Simulation summary

formula  space group  case  theory  remark  result
Mg6PbO8  Fm-3m  -  MS2  doubtful: it includes the strain energy of another functional's geometry  E_form -2.31 eV per atom
triclinic C₂H₈Cl₂N₄Te₂Zn  P1̄  -  rVV10  -  volume 15.7 Å³ per atom
monoclinic Br₂O₆Sr  C2/c  -  r2SCAN meta-GGA  -  average Sr-site bond length (10 nearest neighbors) 2.733 Å
Sc2CoAl  P4/mmm  -  GGA-PBEsol  -  volume 16.9 Å³ per atom
monoclinic PtS₆Se₂W₃  C2/m  -  r2SCAN+rVV10  -  ρ_calc 7.766 g/cm^3; mean distance to the closest neighbouring atom 2.429 Å; lattice parameter a 24.17 Å; b-axis length 3.335 Å; cell parameter along the c axis 6.006 Å; β (conventional cell) 104.3 °
triclinic C₆H₈In₂O₄  P1̄  -  r2SCAN+D3(BJ)  -  E_form -0.54 eV per atom
monoclinic Sn₃Ge₂ (tin germanide)  Cm  +3.6% shear strain between [100] and [010]  TM  -  N(E) within ~0.2 eV of EF 0.435 states/eV per atom
trigonal NiAuAgIn₂ intermetallic  P3m1  -3% uniaxial strain along [11-20]  r2SCAN meta-GGA  -  lattice parameter a 4.516 Å; cell parameter along the c axis 5.543 Å; ρ_calc 10.36 g/cm^3; mean distance to the closest neighbouring atom 2.684 Å; minimum first-shell distance around Ni 2.609 Å; longest Ni bond length in the first coordination shell 3.274 Å
tetragonal CdCu₂I₄ (cadmium copper iodide)  I4̄2m  -  MACE-MPA-0+D3(BJ) (machine-learned potential)  without LO-TO splitting  highest phonon wavenumber at q = 0 (without LO–TO splitting) 143 cm^-1
hexagonal TaWIr₆ intermetallic  P6̄m2  +2% biaxial strain in the (0001) plane  r2SCAN meta-GGA  -  N(E) within ~0.2 eV of EF 0.430 states/eV per atom; elastic strain energy 24.81 meV/atom; mean in-plane stress (negative in compression) 13.16 GPa
Ti3CrN4  R-3m  -  r2SCAN meta-GGA  -  magnetization M 0.26 μB/atom
Ta3Mo5  P4/mmm  -  LDA+SOC  -  calculated bandgap 0.00 eV